{"compound": "PRhSe", "space_group": "P213", "method": "hybrid DFT (HSE06)", "calculated smallest direct gap [eV]": 2.136}
{"compound": "KY2F7", "space_group": "Cmmm", "method": "DD-PBE0", "calculated band gap [eV]": 12.1}
{"compound": "TaWZr8", "space_group": "P-1", "method": "PET-OMat-S (machine-learned potential)", "volume [Å³/atom]": 22}
{"compound": "C7Si4Ti3", "space_group": "R3m", "system": "+2% biaxial strain in the (10-10) plane", "method": "DFT (PBEsol)", "volume [Å³/atom]": 12}
{"compound": "Sc3MgO", "space_group": "Pm-3m", "method": "DFT (LDA)", "remark": "without LO-TO splitting", "highest zone-center phonon [cm-1]": 450}
{"compound": "Ag2Ni2SbSn", "space_group": "P4mm", "method": "HISS+SOC", "remark": "doubtful", "density of states within about 0.2 eV of the Fermi level [states/eV per atom]": 0.336}
{"compound": "Cu2HgSe4Si", "space_group": "I-42m", "method": "OFR2", "remark": "doubtful: the gap is so narrow that the bands may be crossed or inverted", "calculated smallest direct gap [eV]": 0.023}
{"compound": "Ir2LaZr2", "space_group": "I4/mmm", "method": "hybrid DFT (HSE06)", "bulk modulus [GPa]": 134}
{"compound": "AuP3Si2", "space_group": "Imm2", "method": "MACE-MPA-0 (machine-learned potential)", "bulk modulus [GPa]": 89}
{"compound": "AlBPSb", "space_group": "R3m", "method": "PET-MAD-S 1.6 (machine-learned potential)", "lowest optical phonon at the zone centre (negative if imaginary) [cm⁻¹]": 99.89, "mean lattice thermal conductivity at 300 K [W/(m K)]": 80.11, "lattice thermal conductivity across the c axis at 300 K [W/(m K)]": 90.15, "lattice thermal conductivity along the c axis at 300 K [W/(m K)]": 60.01, "mean lattice thermal conductivity at 300 K with a single isotope of each element [W/(m K)]": 83.22}
{"compound": "Be4NaSb3", "space_group": "R-3m", "method": "PET-OMat-S (machine-learned potential)", "formation energy [eV/atom]": 0.1}
{"compound": "GeTiY", "space_group": "P4/nmm", "method": "DFT (PBEsol)", "density of states within about 0.2 eV of the Fermi level [states/eV per atom]": 1.071}
{"compound": "inverse perovskite OSnSr3", "system": "-0.8% uniaxial strain along [001]", "method": "hybrid DFT (HSE06)", "volume [Å³/atom]": 27}
{"compound": "CNTaV", "space_group": "Imm2", "method": "r2SCAN+rVV10", "density of states within about 0.2 eV of the Fermi level [states/eV per atom]": 0.706, "mean Fermi velocity [10⁵ m/s]": 2.449}
{"compound": "AgAuLaPd", "space_group": "Pmmm", "method": "hybrid DFT (HSE06)", "remark": "doubtful: it includes the strain energy of another functional's geometry", "formation energy [eV/atom]": -0.5}
{"compound": "Na2LiN9", "space_group": "C2/m", "method": "r2SCAN+D3(BJ)", "electron effective mass [m_e]": 1.25}